Tl₃ScPa₂Te₆ (space group C2/m) / r2SCAN+rVV10 / density of states at the Fermi level with spin-orbit coupling: 0.57 per eV per atom
NiPt₁₅Zn₄ (space group P4/mmm) / DFT (r2SCAN) / density of states at the Fermi level with spin-orbit coupling: 0.94 per eV per atom / cohesive energy per atom with spin-orbit coupling (SOC): 4.67 eV/atom
ZrIr₅P (space group P4/mmm) / DFT (r2SCAN) / density of states at the Fermi level with spin-orbit coupling: 0.45 per eV per atom / cohesive energy per atom with spin-orbit coupling (SOC): 6.48 eV/atom
NiPt₈Al₂ (space group C2/m) / DFT (r2SCAN) / density of states at the Fermi level with spin-orbit coupling: 0.73 per eV per atom / cohesive energy per atom with spin-orbit coupling (SOC): 5.28 eV/atom
anti-ThCr2Si2-type Ce₂BiO₂ / DFT (r2SCAN) / density of states at the Fermi level with spin-orbit coupling: 0.89 per eV per atom
La2Cu3Au (space group Fmmm) / DFT (r2SCAN) / density of states at the Fermi level with spin-orbit coupling: 0.58 per eV per atom
Yb₄Os₆O₁₉ (space group I23) / DFT (r2SCAN) / density of states at the Fermi level with spin-orbit coupling: 0.81 per eV per atom
Mn2WAl (space group P4/mmm) / DFT (r2SCAN) / density of states at the Fermi level with spin-orbit coupling: 0.46 per eV per atom / cohesive energy per atom with spin-orbit coupling (SOC): 4.47 eV/atom
La₃Au₂N (space group C2/c) / DFT (r2SCAN) / density of states at the Fermi level with spin-orbit coupling: 0.57 per eV per atom
MnPd₃Pt₁₂ (space group P4/mmm) / DFT (r2SCAN) / density of states at the Fermi level with spin-orbit coupling: 1.40 per eV per atom
V₅WMn₆ (space group Cmmm) / DFT (r2SCAN) / density of states at the Fermi level with spin-orbit coupling: 0.66 per eV per atom / cohesive energy per atom with spin-orbit coupling (SOC): 4.31 eV/atom
YAu₄Ge₂ (space group Cmmm) / DFT (r2SCAN) / density of states at the Fermi level with spin-orbit coupling: 0.28 per eV per atom
Ba₃Au₂Al₉ (space group Immm) / DFT (r2SCAN) / density of states at the Fermi level with spin-orbit coupling: 0.26 per eV per atom
Sc2TaAl9 (space group P4/mmm) / DFT (r2SCAN) / density of states at the Fermi level with spin-orbit coupling: 0.38 per eV per atom / cohesive energy per atom with spin-orbit coupling (SOC): 4.37 eV/atom
Pt₂ZnIn₂ (space group P3̄m1) / DFT (r2SCAN) / density of states at the Fermi level with spin-orbit coupling: 0.29 per eV per atom
V₃WRu₂ (space group Cmmm) / DFT (r2SCAN) / density of states at the Fermi level with spin-orbit coupling: 0.84 per eV per atom / cohesive energy per atom with spin-orbit coupling (SOC): 5.89 eV/atom
La₆RuAu₂O (space group P2₁/c) / DFT (r2SCAN) / density of states at the Fermi level with spin-orbit coupling: 0.76 per eV per atom
Pt₅Ga₂Al (space group Pbam) / DFT (r2SCAN) / density of states at the Fermi level with spin-orbit coupling: 0.28 per eV per atom
Ba₃RhAu (space group P2₁/m) / DFT (r2SCAN) / density of states at the Fermi level with spin-orbit coupling: 0.44 per eV per atom
Pt₅AuP (space group P4/mmm) / DFT (r2SCAN) / density of states at the Fermi level with spin-orbit coupling: 0.64 per eV per atom
MgRhPtGa (space group F-43m) / DFT (r2SCAN) / density of states at the Fermi level with spin-orbit coupling: 0.46 per eV per atom
PaFeSi (space group Cmcm) / DFT (r2SCAN) / density of states at the Fermi level with spin-orbit coupling: 0.68 per eV per atom
Hf₄FeZn (space group P4/mcc) / DFT (r2SCAN) / density of states at the Fermi level with spin-orbit coupling: 0.94 per eV per atom / cohesive energy per atom with spin-orbit coupling (SOC): 5.12 eV/atom
La4SbNSe2 (space group Cmcm) / r2SCAN+rVV10 / density of states at the Fermi level with spin-orbit coupling: 0.56 per eV per atom
yttrium palladium bismuthide (YPdBi) (space group P6₃mc) / DFT (r2SCAN) / density of states at the Fermi level with spin-orbit coupling: 0.06 per eV per atom
Y2Ir2Ge (space group C2/c) / DFT (r2SCAN) / density of states at the Fermi level with spin-orbit coupling: 0.62 per eV per atom
BaRuSn3 (space group I4mm) / DFT (r2SCAN) / density of states at the Fermi level with spin-orbit coupling: 0.77 per eV per atom
BiInIrO₆ (space group P3̄1c) / DFT (r2SCAN) / density of states at the Fermi level with spin-orbit coupling: 0.10 per eV per atom
Pt3Ag2 (space group I4/mmm) / DFT (r2SCAN) / density of states at the Fermi level with spin-orbit coupling: 1.10 per eV per atom
RhAu5Zn6 (space group Immm) / DFT (r2SCAN) / density of states at the Fermi level with spin-orbit coupling: 0.33 per eV per atom
Hf₆AuSn (space group Pm3̄) / DFT (r2SCAN) / density of states at the Fermi level with spin-orbit coupling: 0.52 per eV per atom
Ac₂RhCl (space group R3̄m) / r2SCAN+rVV10 / density of states at the Fermi level with spin-orbit coupling: 0.19 per eV per atom